Crystal & Symmetry & System & Functional & Result \\
\hline
Bi$_5$Sb$_3$O$_{14}$ & P$\bar{1}$ & - & GW (G₀W₀@PBEsol) & calculated minimum direct band gap 2.221 eV \\
SiS2 & I4/mcm & - & rev-vdW-DF2 & orientationally averaged effective hole mass (harmonic average) 1.755 m0 \\
GaAlSe3 & Cmc21 & - & HSE06+D3(BJ) & calculated minimum direct band gap 1.819 eV \\
SrMoW$_5$S$_8$ & P1 & at 15 GPa & r2SCAN & DOS near E$_F$ (about ±0.4 eV) 0.415 states/eV per atom \\